Computed values

crystal	system	method	remark	adsorption energy for molecular (undissociated) adsorption, negative if favorable [eV]
Ru(0001) surface covered by disordered RuO₂ with 3.8 OH/nm² (Ru native-oxide model)	HfCl4 adsorbed on a full inhibitor layer of pyridine (bound by pyridine → pyridine*; 1.9 per nm²), 1.57 nm² cell	r²SCAN+rVV10	not checked against measurements; one patch of a glass that a learned potential made; the reference layer relaxed to a lower form	-2.95
clean (0001) surface of ruthenium	bis(cyclopentadienyl)cobalt adsorbed on a full inhibitor layer of acetylacetone (enol) (bound by Hacac → C5H7O2* + ½ H2; 2.5 per nm²), 1.57 nm² cell	optB88-vdW//r²SCAN+rVV10	not checked against measurements	-1.11